First-principles data

## Pd4La2As3P in #115, neutral V_Pd (site 3 of 3), 40 atoms per supercell
GGA-PBEsol results
D(E) averaged from about 0.4 eV below to about 0.4 eV above E_F: 0.418 states/eV per atom

## PtCaGeSi2(1 0 0) slab in #107, film thickness 12.8 Å
GGA-PBEsol results
surface energy per unit area: 0.99 J m⁻²

## AgF2H(11-20) slab in #166, film thickness 9.2 Å
revTPSS results
IP: 5.66 eV

## ZrYP2(10-10) slab in #166, film thickness 11.0 Å
SOGGA results
work function: 3.76 eV